Computed values

We ran ωB97X-D3(BJ) on gaseous Si(NSi2H6) (name: (disilylamido)silicon) and found that its central Si partial charge (Hirshfeld) is 0.15 e, its Hirshfeld charge on the disilylamido ligand is -0.15 e, its Hirshfeld spin population on the central Si atom is 0.82 and its Hirshfeld spin population on the disilylamido ligand is 0.18.

We ran HSE06 ΔSCF on r2SCAN geometries on a Zn atom (neighbours O at 1.92, 1.99 and 2.00 Å; H at 1.58 Å; nearest metal In at 3.02 Å; 1.58 Å from the defect) at an O vacancy holding one H (charge -1; as H on metal; the missing O was bonded to 1 In, 1 Ga and 2 Zn; nearest metals Zn at 1.6 Å, In at 2.0 Å, In at 2.2 Å, Zn at 2.3 Å and Ga at 3.0 Å) in amorphous phase of In-Ga-Zn-O with 4:2:3 cation stoichiometry (remark: not checked against measurements; a learned potential made the glass; it may ionize in a larger cell; metals trap two of the electrons, and in HSE06 such forms are almost never as stable as charge +1; without the cell's charged background, about 0.2 eV higher per unit of positive charge) and found that its ΔE_B(Zn 2p) with respect to the pristine-film Zn average is -0.12 eV.

We ran r²SCAN on wurtzite AlN co-doped with Mg (8.33% of cation sites) and Hf (8.33% of cation sites) ((0001) film at -2% biaxial strain, one quasi-random Al40Mg4Hf4N48 cell, single domain) (remark: the same calculation in r2SCAN+rVV10 missed its lab check) and found that its effective piezoelectric coefficient d33,f of a clamped film along the film normal is 3.98 pm/V.

We ran r2SCAN+rVV10 on the etch step (*Si)3Si(OH) + HF(g) → (*Si)2SiF(OH) + *SiH (HF breaking the Si-Si back bond) on Si(111), with one H on each top Si atom (1.15 nm² cell) and found that its out-of-plane dipole change per cell at the transition state (relative to the surface before reaction, positive outwards) is -0.12 e Å, its transition-state Hirshfeld charge of the reacting fluorine atom is -0.21 e, its transition-state Hirshfeld charge of the reacting hydrogen atom is 0.00 e and its change in surface-normal dipole per cell with products adsorbed vs. the pre-reaction surface (outward positive) is 0.02 e Å.

When an inhibitor layer of CF3COOH (bound by CF3COOH + OH* → C2O2F3* + H2O) on a-HfO2 slab with 6.7 surface OH per nm² (1.19 nm² cell, 0.8 molecules per nm²) is calculated with r2SCAN+rVV10 (remark: one patch of a glass that a learned potential made), the fraction of the surface shadowed by the molecules' van der Waals spheres is 0.18, the diameter of the largest opening between the molecules is 10.3 angstrom and the mean h_top of the molecules, measured from the surface is 3.2 angstrom.

We ran r²SCAN on an O atom (bonded to 1 In and 2 Ga; 3.17 Å from the defect) at an O vacancy holding one H (charge +1; as H on metal; the missing O was bonded to 3 In and 1 Ga; nearest metals In at 1.9 Å, In at 2.1 Å, Ga at 2.4 Å, In at 2.4 Å and Ga at 3.3 Å) in amorphous InGaZnO4 (remark: such values missed their lab check; a learned potential made the glass; includes a lasting rearrangement of the glass) and found that its ¹⁷O quadrupole coupling C_Q (eQV_zz/h) is 4.97 MHz and its electric-field-gradient (EFG) asymmetry η is 0.03.

We ran r2SCAN ΔSCF on HSE06 geometries on an O atom (bonded to 1 H at 0.97 Å and 3 Al at 1.91 to 1.98 Å; bonded to the added H; 1.8 Å into the amorphous Al2O3 from the interface) at interstitial H (charge +1; 1.1 Å into the amorphous Al2O3 from the interface) in a stack of bilayer of a-Al2O3 on top of a-InGaZn4O7 (remark: atoms' shifts narrowly missed their lab check; one small model of the interface) and found that its change in the same atom's O 1s binding energy on introducing the defect is 3.20 eV.

We ran scalar-relativistic LDA on an isolated Zn⁰–Br⁰ atom pair (lowest electronic state found, relative to the separate atoms) (remark: not checked against measurements) and found that its pair potential V(r) at r = 1.2 Å is 41.93 eV, its pair potential V(r) at r = 1.3 Å is 26.11 eV, its pair potential V(r) at r = 1.4 Å is 15.79 eV, its pair potential V(r) at r = 1.5 Å is 9.025 eV, its pair potential V(r) at r = 1.6 Å is 4.611 eV and its pair potential V(r) at r = 1.8 Å is -0.035 eV.

When the surface reaction Al(CH3CH(CH2)CH3)3(ads) + ScI3(ads) → Al(CH3CH(CH2)CH3)3I(ads) + ScI2(ads) on Al/Sc-terminated Al3Sc(111) is calculated with rev-vdW-DF2 (remark: this method puts whole depositions too far uphill; an adsorbate has partly split), the Δ_rE for separately adsorbed species is 1.04 eV.

We ran PBEsol on HSE06 geometries on a vacancy of Ga in β-Ga2O3 (C2/m) (charge +1, spin 1, on the Ga site with 4 O at a mean 1.84 Å, about C1 symmetry, nucleus: Ga with 6 O at 1.91 to 2.17 Å, 4.48 Å from the atom with the most spin) (remark: a lower, rearranged state exists; the state is in doubt) and found that its e²qQ/h for ⁶⁹Ga is 22.7 MHz and its net spin within the atom's Voronoi cell is 0.000 electrons.

We ran transition-state theory on optB88-vdW//r2SCAN+rVV10 on Si2Cl6 adsorbed on a full inhibitor layer of (dimethylamino)trimethylsilane (bound by SiMe3(NMe2) + H* → SiC3H9* + C2H7N; 0.7 per nm²) on methyl-terminated amorphous SiO2 with residual OH (2.8 Si-CH3 and 1.4 OH per nm²), a model of SiOCH (1.45 nm² cell) (remark: not checked against measurements; one patch of a glass that a learned potential made; the slab may have a lower form; with estimated vibrations) and found that its log10(k_des/s⁻¹) for molecular desorption at 250 °C is 11.3 and its log10(k_des/s⁻¹) for molecular desorption at 400 °C is 12.6.

We ran transition-state theory on RPBE with r2SCAN+rVV10's prefactor on an isolated H adatom on Cu(100) (remark: the same calculation in r2SCAN+rVV10 missed its lab check on barriers) and found that its hopping rate per path in the easiest direction at 25 °C is 5.8e+10 s⁻¹.

We ran harmonic transition-state theory on optB88-vdW//rev-vdW-DF2 on the conversion of adsorbed TiF4 and adsorbed AlH2 into adsorbed AlH2F and adsorbed TiF3 on Al-terminated Al3Ti(110) (remark: the same calculation in rev-vdW-DF2 missed its lab check on barriers; the saddle has no imaginary mode on a rigid slab) and found that its log10 of the site-normalized forward rate constant in s⁻¹ at unit coverages, 200 °C is 7.0, its log10 of the site-normalized forward rate constant in s⁻¹ at unit coverages, 300 °C is 8.0, its log10 of the site-normalized forward rate constant in s⁻¹ at unit coverages, 400 °C is 8.8 and its log10(k_rev/s⁻¹) at 300 °C, per site at unit coverages is 11.4.

When the removal of one fluorine atom from an isolated ZnFBr molecule to leave ZnBr is calculated with CCSD(T)//ωB97X-D3(BJ) (remark: not checked against measurements), the BDE(0 K) is 5.25 eV.

We ran rev-vdW-DF2 on the Cl adatom on Si-terminated tetragonal MoSi2(112) at an initial N coverage of 7.3 nm⁻² (1.24 nm² cell) (remark: the surface itself rearranges; the layer has a lower arrangement that the search missed; may include a further rebuilding of the surface) and found that its shortest Cl-Si distance (adsorbate Cl, surface Si) is 2.07 angstrom.

We ran transition-state theory on r2SCAN+rVV10 (no better than guessing on published processes) on the initial uptake of MoOCl4 with no inhibitor on bare NiSi(010), in the setting Pnma, whose b is the shortest axis versus amorphous SiO2 with 4.1 OH per nm² (precursor at 10 Pa) (remark: this method missed its lab check on sticking probabilities; first steps on ideal surfaces, not a film's selectivity; one patch of a glass that a learned potential made; the slab has a lower form; this approach missed its lab check on selectivity; uptake on NiSi(010) may be too high) and found that its log10(rate on NiSi(010) / rate on SiO2) at 250 °C is 1.2, its log10(rate on NiSi(010) / rate on SiO2) at 400 °C is 1.8 and its log10(rate on NiSi(010) / rate on SiO2) at 550 °C is 2.3.

We ran r²SCAN on YNiGe2 (Cmcm) (r2SCAN structure, axes a < c < b) and found that its specific Sharvin conductance, (111) plane is 0.545 ×10¹⁵ S/m².

When the [011]-oriented step edge on the (100) face of cubic Al (Fm-3m) (unreconstructed, one layer high) is calculated with PBEsol (remark: not checked against measurements; not converged with the slab's thickness or the k-mesh; not resolved from the numerical error), the step-step interaction coefficient A (energy per unit length A/w², terrace width w) is 25 meV Å.

When HfO2:Pb (9.38 cat%) in the monoclinic P21/c phase with compensating V_O on 4.69% of sites (stress-free, one quasi-random Hf29Pb3O61 cell) is calculated with LDA (remark: not checked against measurements), the total energy difference with respect to the polar Pca2_1 polymorph is -11.7 meV per formula unit.

We ran ωB97M-V//ωB97X-D3(BJ) on gaseous SiCl2(NCMe) (name: (acetonitrile)dichlorosilicon) and found that its cation relaxation energy (E_relaxed − E_neutral geometry) is -0.84 eV.

When the reaction Mo(cht)(CO)3 → Mo(cht)(CO)2* + CO (Mo(cht)(CO)3 = tricarbonyl(cycloheptatriene)molybdenum) at a full inhibitor layer of butanal (bound by butanal → C4H8O*; 0.9 per nm²) on amorphous Si3N4 with 4.3 NH2 and 4.3 NH per nm² (1.16 nm² cell, gas at 10 Pa) is calculated with transition-state theory on HSE06-D3(BJ)//r2SCAN+rVV10 (remark: not checked against measurements; an unconfirmed saddle; its edge-sharing tetrahedra may be unusually reactive; one patch of a glass that a learned potential made; the slab has a lower form; with estimated vibrations), the activation energy of the reaction from the adsorbed state, from the local Arrhenius slope at 250 °C is 1.45 eV, the log10 of the surface reaction rate constant relative to the adsorbed state, k in s⁻¹, T = 250 °C is -1.5, the log10 of the back-reaction rate constant in s⁻¹ at 250 °C is 4.5 and the base-10 logarithm of the reactive sticking coefficient, 250 °C is -10.8.

When the reaction W((CH3)3CN)* → W(CH3C(CH2)(CH3)N)* + H* on W(110) is calculated with harmonic transition-state theory on rev-vdW-DF2 (remark: this method missed its lab check on barriers; a bond is so stretched that an adsorbate may be little more than its pieces; a ligand is bound by another atom than usual; the barrier may be far too high, as the path may not begin at the reactant's lowest pose), the log₁₀ of the forward rate constant k_f (s⁻¹) at 200 °C is 0.8, the log₁₀ of the forward rate constant k_f (s⁻¹) at 300 °C is 3.0 and the log₁₀ of the forward rate constant k_f (s⁻¹) at 400 °C is 4.5.

We ran r2SCAN+rVV10 on (In, Cl) co-doped rutile TiO2 with 1 In replacing Ti and 1 Cl replacing O in 8 formula units (lowest arrangement found, stress-free, space group Cm, the ideal rutile cell's axes a ≤ b) (remark: this method missed its lab check; the cell is polar, so this may be a frozen ferroelectric's response; undoped rutile TiO2 comes out much too soft) and found that its soft-mode frequency along the a axis is 21 1/cm, its frequency of the b-polarised soft phonon is 21 1/cm, its soft-mode frequency (E ∥ c) is 142 1/cm, its soft-mode share of the a-axis lattice permittivity is 0.82, its soft-mode fraction of the ionic dielectric tensor component ε_ion,bb is 0.80 and its relative contribution of the soft mode to the lattice dielectric constant along c is 0.15.

When an O atom (bonded to 4 In; 3.83 Å from the defect) at an O vacancy holding one H (charge -1; as H on metal; the missing O was bonded to 2 In and 1 Ga; nearest metals In at 1.8 Å, In at 2.1 Å, Ga at 2.1 Å, In at 3.7 Å and Ga at 3.7 Å) in amorphous In-Ga mixed oxide with a molar In-to-Ga ratio of 1:1 is calculated with LAK on r2SCAN geometries (remark: such values missed their lab check; a learned potential made the glass; metals trap two of the electrons, and in HSE06 such forms are almost never as stable as charge +1), the ¹⁷O quadrupole coupling C_Q (eQV_zz/h) is -2.60 MHz.

When dissociative electron attachment to gas-phase Si(SiCl3)Cl2 forming SiCl3⁻ and SiCl2 is calculated with B2GP-PLYP-D3(BJ)//ωB97X-D3(BJ) (remark: not checked against measurements), the thermochemical threshold E_th(0 K) is -1.24 eV.

When lone lithium adatom on suspended monolayer 1H-MoTe2 with one oxygen dopant replacing an Te atom of the upper face is calculated with HSE06+rVV10 on r2SCAN+rVV10 geometries (remark: not checked against measurements), the through-sheet diffusion barrier from above, starting at the landing site is 2.71 eV and the energy barrier for penetration through the sheet from below, measured from the landing site is 2.07 eV.

We ran ωB97M-V//ωB97X-D3(BJ) on ion-pair production in the gas phase (e + BH2(NH3) → NH3⁺ + BH2⁻ + e) (remark: not checked against measurements; a ground state's spin is unsure) and found that its thermochemical threshold E_th(0 K) is 11.15 eV.

We ran RPBE//rev-vdW-DF2 on MoOCl4* dissociation to MoOCl3* + Cl* at the (111) surface of molybdenum (remark: it probably has a faster way to split; no saddle, as the path falls straight to the products; a reactant or product has no intact minimum; further bonds break past the saddle) and found that its maximum energy along the proposed reaction path, relative to the gas-phase reactant is -4.68 eV.

We ran r²SCAN on the H_i–Si_C complex in cubic diamond (C) (charge +1) (remark: such values missed their lab check) and found that its defect-induced change in the 1s binding energy of one carbon atom 3.2 Å from the center of the defect (initial-state model, relative to the perfect crystal) is 1.12 eV and its defect-induced change in the 1s binding energy of one carbon atom 3.5 Å from the center of the defect (initial-state model, relative to the perfect crystal) is 0.92 eV.

When an O atom (bonded to 4 In; 3.98 Å from the defect) (the lower in coupling of 2 such) at an O vacancy holding two H (charge +2; as one H on metal and a hydroxyl; the missing O was bonded to 1 In and 2 Ga; nearest metals Ga at 1.7 Å, Ga at 2.2 Å, In at 2.4 Å, In at 3.2 Å and Ga at 3.4 Å) in amorphous In-Ga mixed oxide with a molar In-to-Ga ratio of 3:1 is calculated with HSE06 on r2SCAN geometries (remark: such values missed their lab check; a learned potential made the glass; includes a lasting rearrangement of the glass), the ¹⁷O quadrupole coupling C_Q (eQV_zz/h) is -1.43 MHz.

We ran PBE0-D3(BJ)//ωB97X-D3(BJ) on gaseous RuH⁻ (triplet, anion of: ruthenium monohydride) (remark: the singlet is spin-contaminated, so the true gap is probably about twice this) and found that its singlet–triplet splitting ΔE_ST (singlet minus triplet, no ZPE) is 0.51 eV.

When a free-standing (011) film of 8 cation layers cut from antipolar orthorhombic (Pbca) ZrO2 (indexed on a 10.1 × 5.3 × 5.1 Å cell, with 6 H2O taken up on each face per 74 Å² cell) is calculated with one-shot HSE06 on r2SCAN+rVV10 orbitals and geometries (remark: this method missed its lab check; sensitive to the arrangement of H; the k-mesh can miss a band edge), the ionization energy from the bulk VBM averaged over both surfaces is 6.75 eV.